DFT results

crystal; space group; measured; functional; result
Co3NiBeB3; Pmn21; -; PBEsol; average volume per atom 7.8 Å3/atom
HfWC2; P63/mmc; -; PBE; formation energy from the elements -0.52 eV per atom
copper stannate (CuSnO3); Cc; -; r2SCAN; formation energy from the elements -1.32 eV per atom
NH3I; R-3m; -; r²SCAN+D4; formation energy from the elements -0.29 eV per atom
HfSnSe3; Pnma; -; r²SCAN+rVV10; formation energy from the elements -1.12 eV per atom
K4Li3As7Te7O42; P312; -; r²SCAN+rVV10; formation energy from the elements -1.45 eV per atom
titanium oxyfluoride (TiOF2); P-6m2; TiOF2 (cubic, Pm-3m): density 3.09 g/cm³ (X-ray diffraction); r²SCAN+U; "density 2.78 g cm⁻³; energy relative to competing phases 29 meV/atom"
beta-platinum(II) iodide; -; -; HSE06; calculated bandgap energy 2.07 eV